Formula; Symmetry; System; Functional; Result
Ba8Hf3Sb4O24 (211) surface; Pm-3m; -; r2SCAN meta-GGA; surface formation energy 1.7 J m⁻²
InAl2P3; Cc; -; the study of doping limits (r²SCAN, against HSE06's band edges); "n-type doping limit (E_CBM − EF) -0.49 eV; p-type doping limit above the VBM -0.10 eV; min(n-type doping limit below CBM, p-type doping limit above VBM) -0.49 eV"
Sc2WO6; P2/c; -; r2SCAN meta-GGA; "shear modulus of elasticity 77 GPa; E 204 GPa"
Ca3CdO4; Pm-3m; (210) surface; r2SCAN meta-GGA; surface formation energy 1.2 J m⁻²
MoGa6Al7Sb6As7O; P1; -; r²SCANh; "computed Eg (direct) 0.73 eV; density 4.73 g/cm³; energy above the lowest-energy combination of other phases 237 meV per atom"
Rb2SnSi3O9; P63/m; -; r2SCAN meta-GGA; high-frequency dielectric constant ε∞ (r2SCAN) 2.67
Ca2SiSe4; Fd-3m; -; r2SCAN meta-GGA; high-frequency dielectric constant ε∞ (r2SCAN) 6.09
indium borate (11-28) surface; P-31c; -; r2SCAN meta-GGA; surface formation energy 1.1 J m⁻²
Sr2Cu2CoO2S2; I4/mmm; -; r2SCAN meta-GGA; "density 5.44 g/cm³; energy above the lowest-energy combination of other phases 59 meV per atom; cohesive energy per atom 4.63 eV/atom"
CuZnBeGaS4; P2221; -; r²SCAN+rVV10; volume per atom 18 Å³ per atom
CaAlC; R-3m; -; r²SCAN+rVV10; formation energy per atom -0.2 eV/atom
BeGaAsTe (010) surface; Pmn21; against: water; r²SCAN+rVV10; "IE (semilocal DFT) 5.17 eV; EA (semi-local DFT) 3.38 eV"
SiB12C2; Cm; -; r2SCAN meta-GGA; "shear modulus of elasticity 183 GPa; E 431 GPa"
Tl4UO5; I4/m; -; r2SCAN meta-GGA; formation energy per atom -1.8 eV/atom
ScW2Mo; P4/nmm; -; r2SCAN meta-GGA; net magnetic moment μ 0.0 Bohr magnetons per atom
Hf2TiO3N2; Cmc21; -; r2SCAN meta-GGA; net magnetic moment μ 0.0 Bohr magnetons per atom